Formula; Case; Theory; Remark; Share of the conduction band edge on O [%]; Spin splitting of the conduction band edge (minority minus majority) [eV]
O-doped AlAs (F-43m, 3.4×10²⁰ cm⁻³, 1.56% of As sites substituted); ordered neutral dopants, r2SCAN lattice parameters of the pristine host, site symmetry 3m, spin-orbit coupling neglected; LAK on r²SCAN geometries; not checked against measurements; 0.4; 0.025
4H-SiC (P63mc) with O on 1.56% of the Si sites (7.6×10²⁰ cm⁻³); periodic array of neutral dopants, site beside 4 C (hexagonal), at the undoped r2SCAN lattice, site symmetry m, no spin-orbit coupling; HSE06 on r²SCAN geometries; "not checked against measurements; another form is close in energy, and other methods may prefer it"; 0.4; 0.011